Simulation summary

formula  space group  case  method  remark  result
the gas-phase reaction MoOI4 → MoOI3 + I  -  -  a collision-limit estimate on ωB97M-V//PBE0-D3(BJ) with Lindemann falloff  not checked against measurements; spin-contaminated  decadic logarithm of the maximum rate coefficient in s⁻¹ at 300 °C in 100 Pa of N2 6.2
protonolysis reaction ZnCl2(g) + HI(g) → ZnClI(g) + HCl(g)  -  -  PW6B95-D3(BJ)//ωB97X-D3(BJ)  the same calculation in ωB97M-V missed its lab check on activation energies  enthalpy of the singlet transition state relative to the separated reactants at 298 K -4.5 kJ/mol
loss of one H atom from adsorbed CH3NHCH to the W(110) surface, leaving CH3NHC* and H*  -  -  r2SCAN+rVV10//rev-vdW-DF2  not checked against measurements  reaction energy at infinite separation of the adsorbed species -0.74 eV
reaction Ir(EtCp)(cod)(g) + 9/4 (CH3)3CNH2(g) → Ir(s) + 87/8 C2H4(g) + 9/4 HCN(g)  -  cod: 1,5-cyclooctadiene  r2SCAN+rVV10//rev-vdW-DF2  this method missed its lab check, putting depositions too far uphill  ΔEel for the reaction 12.65 eV; Gibbs reaction energy at 200 °C, all gases at 1 bar each 3.54 eV; Gibbs reaction energy at 300 °C, all gases at 1 bar each 1.86 eV; Gibbs reaction energy at 400 °C, all gases at 1 bar each 0.20 eV
WP2  Cmc21  r2SCAN structure, axes a < c < b  PBEsol + Boltzmann transport with a constant relaxation time  the same calculation in r2SCAN missed its lab check on Hall coefficients for a constant mean free path; a component's sign depends on the scattering that is assumed; so anisotropic that a polycrystal's value can lie far from the mean  ordinary Hall coefficient R0 at 295 K in a weak field parallel to a (negative for electron-like carriers) -16.5 ×10⁻¹⁰ m³/C; low-field ordinary Hall constant at 295 K for a field applied along the b direction (positive if hole-like) -8.39 ×10⁻¹⁰ m³/C; RH (ordinary, B → 0, B ∥ c, T = 295 K, negative if electron-like) -25.4 ×10⁻¹⁰ m³/C; ordinary Hall effect (OHE) coefficient averaged over orientations at 295 K (weak field, negative for electrons) -16.7 ×10⁻¹⁰ m³/C
hydroxylated monoclinic HfO2(-111) with 2.3 terminal and 2.3 bridging OH/nm²  -  reaction O-H* + Hf(NEtMe)4 → O-Hf(NEtMe)3* + HNEtMe (first ligand exchange), 1.31 nm² cell  transition-state theory on rev-vdW-DF2//r2SCAN+rVV10  r2SCAN+rVV10 missed its lab check on barriers; a lower path may exist  base-10 logarithm of the rate constant (s⁻¹) at 100 °C, with the adsorbed state as the initial state 11.6; base-10 logarithm of the rate constant (s⁻¹) at 200 °C, with the adsorbed state as the initial state 11.8; base-10 logarithm of the rate constant (s⁻¹) at 300 °C, with the adsorbed state as the initial state 12.0; base-10 logarithm of the rate constant (s⁻¹) at 400 °C, with the adsorbed state as the initial state 12.1
Al-doped polar orthorhombic HfO2 (Pca2₁) with Al on 6.25% of cation sites, compensating vacancies on 1.56% of O sites, and the dopants filling adjacent cation planes normal to b in turn  -  stress-free, Hf30Al2O63 cell  HSE  -  one third of the trace of the static dielectric tensor at fixed strain 21.8; static dielectric constant along the long a axis at fixed strain 17.8; εb at fixed strain (static) 23.3; static k value along the polar c axis at fixed strain 24.4
a-In–Ga–Zn–O with cation ratio In:Ga:Zn = 4:2:3  -  O atom (bonded to 2 In, 1 Ga and 1 Zn; to 2 In, 2 Ga and 1 Zn without the defect; 2.46 Å from the defect) at an O vacancy holding one H (charge +1; as H on metal; the missing O was bonded to 2 In and 1 Ga; nearest metals Ga at 1.7 Å, In at 2.2 Å, In at 2.3 Å, Zn at 2.7 Å and Zn at 3.5 Å)  HSE06 on r2SCAN geometries  such values missed their lab check; a learned potential made the glass  ¹⁷O quadrupolar coupling constant C_Q 2.56 MHz
an extra Al atom in hydrogenated amorphous silicon carbonitride (SiCN:H) with 39% H  -  charge +3, mean over cells' lowest sites  r²SCAN  this method missed its lab check; the glass is a bond-switching model  first-neighbour distance of the Al atom 1.75 Å
gas-phase dissociative ionization e⁻ + PMe → P⁺ + CH3 + 2 e⁻  -  -  r2SCAN-D4//ωB97X-D3(BJ)  not checked against measurements  reaction threshold energy from thermochemistry at 0 K 13.29 eV
MgO  -  vacancy-lithium pair (VMg–LiMg), in its lowest form at each charge  HSE  the pair may not be bound; the supercell may bias an open shell's anisotropy; not checked against measurements  lowest diagonal component of the elastic dipole tensor in its principal axes, for charge state -2 and a Fermi level at the valence band edge (positive if it swells the crystal) 3.0 eV; second-largest principal value of the elastic dipole tensor Pij at q = -2 with the Fermi level at the valence band edge (positive sign for expansion) 5.3 eV; highest principal component of the elastic dipole tensor, P_max (charge state -2, Fermi level at the valence band maximum, positive for expansion of the host) 6.7 eV
gas-phase conversion of SiH2Cl2 to SiH2ClSiCl3 via silylation by SiHCl3 with release of HCl  -  -  PBE0-D3(BJ)//ωB97X-D3(BJ)  not checked against measurements  enthalpy of the singlet transition state relative to the separated reactants at 298 K 230.0 kJ/mol
a-InGaZnO4  -  O atom (neighbours Ga at 1.86 Å (which has 4 O), Ga at 1.90 Å (4 O), Ga at 2.00 Å (5 O)), defect-free, quenched sample 4, 1 eV broadening, energy scale calibrated to ZnO's measured peak  r2SCAN with a full core hole  not checked against measurements; a learned potential made the glass  maximum cross-section σ_max of the 1st of 2 O K-edge absorption peaks 1.19 Mb; O K-edge XANES peak height (absolute cross section, 2nd of 2 peaks) 0.88 Mb
beta-Si3N4  -  zirconium interstitial migration, path: the lowest for long-range travel along one line, charge +2  GGA-PBEsol  not checked against measurements  migration energy ΔEm 0.69 eV; migration volume (positive if pressure raises the barrier) -0.6 Å3
a-Al2O3 with a surface OH coverage of 7.2 per nm²  -  reaction CH3S* + H* → MeSH at a full inhibitor layer of methanethiol (bound by MeSH + OH* → CH3S* + H2O; 4.5 per nm²), 1.11 nm² cell  ωB97M-V//r2SCAN+rVV10  r2SCAN+rVV10 missed its lab check on layers' densities and losses; an unconfirmed saddle; one patch of a glass that a learned potential made; the slab has a lower form  energy barrier to reaction 1.07 eV
Si  -  zirconium interstitial (Zr_i), in its lowest form at each charge  HSE  the spin is unsure  thermodynamic transition level ε(+1/0) relative to the valence band maximum at a hydrostatic volumetric strain of -1.5% 0.826 eV; thermodynamic transition level ε(+1/0) relative to the valence band maximum at a hydrostatic volumetric strain of +1.5% 0.875 eV; Ev-referenced +1/0 charge-state transition energy at -2% biaxial strain in the (001) plane, most favourable orientation 0.668 eV; Ev-referenced +1/0 charge-state transition energy at +2% biaxial strain in the (001) plane, most favourable orientation 0.657 eV; Fermi level above EV at which the stable charge state changes between +1 and 0, for the lowest-energy defect orientation at -1% strain under uniaxial stress along [110] 0.758 eV; Fermi level above EV at which the stable charge state changes between +1 and 0, for the lowest-energy defect orientation at +1% strain under uniaxial stress along [110] 0.812 eV
single Ru atom adsorbed on the Cu(100) surface at a biaxial tensile strain of 1.5%  -  -  transition-state theory on PBEsol with r2SCAN+rVV10's prefactor  not checked against measurements; the prefactor is assumed, and may be tenfold off  rate per path of the adatom exchange mechanism with a surface-layer atom at 25 °C 2500 s⁻¹; rate per path of the adatom exchange mechanism with a surface-layer atom at 100 °C 180000 s⁻¹; rate per path of the adatom exchange mechanism with a surface-layer atom at 250 °C 2.2e+07 s⁻¹; rate per path of the adatom exchange mechanism with a surface-layer atom at 400 °C 3.3e+08 s⁻¹
a-In–Ga–Zn–O with cation ratio In:Ga:Zn = 1:2:1  -  O atom (bonded to 1 In, 1 Ga and 1 Zn; 2.75 Å from the defect) at an O vacancy holding one H (charge +1; as H on metal; the missing O was bonded to 2 In and 1 Ga; nearest metals In at 2.0 Å, In at 2.1 Å, Ga at 3.0 Å, In at 3.3 Å and Zn at 3.3 Å)  r²SCAN  such values missed their lab check; a learned potential made the glass  ¹⁷O quadrupolar coupling constant C_Q 5.27 MHz; asymmetry parameter η of the electric field gradient tensor 0.23
Ru(0001) (clean surface)  -  inhibitor layer of hexamethyldisilazane (bound by SiMe3(NHSiMe3) → Si2C6H18N* + ½ H2), 1.57 nm² cell  r2SCAN+rVV10  this method missed its lab check on layers' densities and losses  coverage at saturation, defined by site exhaustion or by further molecules gaining over 0.9 eV less than the first 1.9 molecules per nm²
gas-phase reaction Hf(CH3O)3Cp + SiH(OSiH3)3 → Hf(Si(OSiH3)3)(CH3O)2Cp + CH3OH  -  second reactant: a molecular model of a hydride; surface modeled: silica  r2SCAN-D4//ωB97X-D3(BJ)  not checked against measurements  reaction enthalpy ΔHr (298 K) 151.5 kJ/mol
the gas-phase dissociative ionization e⁻ + TeF5 → TeF4 + F⁺ + 2 e⁻  -  -  PBE0-D3(BJ)//ωB97X-D3(BJ)  not checked against measurements  reaction threshold energy from thermochemistry at 0 K 19.14 eV
CuAl2  I4/mcm  randomly distributed O interstitials, 2.9 per 100 lattice sites  LDA on PBEsol geometries  -  DOS at EF 0.30 states/(eV atom)
a-Al2O3 on a-In3GaZn2O8  -  O atom (bonded to 2 Al at 1.75 to 1.77 Å and 1 Ga at 2.17 Å; 4.9 Å from the defect's centre; 1.8 Å into the amorphous Al2O3 from the interface) at an O vacancy (charge 0; 2.8 Å into the amorphous In3GaZn2O8 from the interface) in a stack  HSE  one small model of the interface; includes a wider rearrangement of the stack  q_O (IAO, ground state) -0.89 e
a free-standing (001) film of 10 cation layers cut from rutile (P42/mnm) TiO2  -  bare  PBEsol on r2SCAN+rVV10 geometries  not checked against measurements  surface energy (mean of both faces) 1.3 J/m^2; absolute vacuum-level difference between the two surfaces 0.02 eV